Simulation summary

Formula; Space group; Case; Theory; Remark; Result; expt.
La4S2TeSeH4; C2/m; -; DFT-LDA; -; volume 19 Å³ per atom; -
CaMg2Bi2; P-3m1; +0.75% biaxial strain in the (0001) plane; HSE06 hybrid DFT; -; calculated smallest direct gap 0.963 eV; -
LaFe2Ge2; I4/mmm; +1.6% uniaxial strain along [100]; HSE06 hybrid DFT; -; lowest optical phonon at the zone centre (negative if imaginary) 105.2 cm⁻¹; -
CaCd2ZnSe4; R3m; at 1 GPa; GW (G0W0 from r²SCAN); -; calculated smallest direct gap 1.978 eV; -
strontium orthogermanate (Sr2GeO4); I4/mmm; -1% biaxial strain in the (001) plane; r2SCAN meta-GGA; -; volume 13 Å³ per atom; -
Y4Si3Ge; Cm; -; MS1; -; formation energy -0.8 eV per atom; -
WReTe4; R3m; -; r²SCAN+rVV10; -; "density 9.317 g/cm³; mean distance to the nearest neighbour 2.705 Å; lattice constant a 3.622 Å; lattice constant c 41.44 Å; mean distance from the Re site to its 6 nearest neighbours 2.674 Å"; -
FeGa2Se4; I-42m; -; r2SCAN meta-GGA; -; "transverse speed of sound in a polycrystal 2.228 km/s; elastic Debye temperature 254.6 K"; -
CaAg2SnSe4; I-4; -; DFT (PBEsol); -; formation energy -0.6 eV per atom; -
NbOClBr2; C2; -; r²SCAN+D3(BJ)-ATM; without LO-TO splitting; highest zone-center phonon frequency 653 cm⁻¹; -
GeSi5; Imm2; at 6 GPa; HSE12s; -; calculated smallest direct gap 1.519 eV; -
Hf4CN3; Cmmm; -; vdW-DF3-opt1; -; density of states within about 0.2 eV of the Fermi level 0.256 states/eV per atom; -
FeMn4; I4/m; at 8 GPa; optB86b-vdW; -; "density of states within about 0.4 eV of the Fermi level 1.287 states/eV per atom; largest spin moment on one atom 1.057 μB"; -
Sn7Se5Te2; R-3m; +4.5% shear strain between [11-20] and [0001]; DFT (PBEsol); -; calculated band gap 0.0 eV; -
zinc aluminate spinel; Fd-3m; -1.5% biaxial strain in the (001) plane, other dimensions held; HSE06+BSE; -; refractive index at 589 nm with excitons 1.821; unstrained ZnAl2O4 (gahnite, Fd-3m): refractive index 1.82 (at 589 nm, natural mineral)
In6NP4As; R3; +1% biaxial strain in the (0001) plane; GFN1-xTB (tight binding); -; volume 25 Å³ per atom; -